First-principles data

Within AM05, a neutral W vacancy (site 2 of 2) in W3MoSi8 (space group P2/m) (24-atom cell) is found to have a mean density of states in a window of roughly ±0.4 eV centred on EF of 0.121 states/eV per atom. Neutral v_Cr in NaCrSe2 (space group #166) (28-atom host supercell) was studied in AM05 (remark: doubtful: the moment doesn't fit the electron count, so bands are partly filled on this k-mesh), where its net spin magnetization integrated over the cell equals 15.13 Bohr magnetons and its largest local magnetic moment (spin contribution) equals 2.822 Bohr magnetons.